{"formula": "CdAs2O6", "sg": "P-31m", "xc": "r²SCAN", "effective mass of electrons [m₀]": 0.27}
{"formula": "Ca3Ga3SnGe2H3", "sg": "R3", "xc": "PBEsol", "effective mass of electrons [m₀]": 0.26}
{"formula": "NaNCO", "sg": "R3m", "case": "(0001)-plane biaxial strain: -1%", "xc": "PBE", "effective mass of electrons [m₀]": 0.64}
{"formula": "dolomite (CaMgC2O6)", "xc": "r²SCAN", "effective mass of electrons [m₀]": 1.95}
{"formula": "Si2P2O", "sg": "Cmc2_1", "xc": "PBEsol", "effective mass of electrons [m₀]": 0.42}
{"formula": "Li3Sb", "sg": "Fm-3m", "case": "-0.8% uniaxial deformation along [110]", "xc": "PBEsol+D3", "remark": "doubtful: the result may have an error that comes from the set-up or the analysis", "effective mass of electrons [m₀]": 0.36}
{"formula": "BaCuSF", "sg": "P4/nmm", "xc": "PBEsol", "effective mass of electrons [m₀]": 0.49}
{"formula": "rutile GeO2", "xc": "PBEsol", "effective mass of electrons [m₀]": 0.23}
{"formula": "MgZnSSe", "sg": "P3m1", "case": "at 1.5 GPa", "xc": "revPBE", "effective mass of electrons [m₀]": 0.19}
{"formula": "cubic BAs", "sg": "F-43m", "xc": "MS2", "effective mass of electrons [m₀]": 0.30}
{"formula": "zinc-blende AlP", "sg": "F-43m", "xc": "PBE", "effective mass of electrons [m₀]": 0.33}
{"formula": "AlB2N3", "sg": "I-4m2", "case": "-1% biaxial strain in the (100) plane", "xc": "GLLB-SC", "remark": "doubtful", "effective mass of electrons [m₀]": 0.40}
{"formula": "MgS", "sg": "P6_3mc", "xc": "PBEsol", "effective mass of electrons [m₀]": 0.25}
{"formula": "B1 NaCl", "case": "P = 8 GPa", "xc": "PBE+D3(BJ)", "effective mass of electrons [m₀]": 0.38}
{"formula": "rock-salt SrS", "sg": "Fm-3m", "case": "(001)-plane biaxial strain: +0.75%", "xc": "PBEsol", "remark": "doubtful", "effective mass of electrons [m₀]": 0.41}
{"formula": "MgGeN2", "sg": "R3m", "xc": "LDA", "remark": "doubtful: the gap is so narrow that the bands may be inverted", "effective mass of electrons [m₀]": 0.12}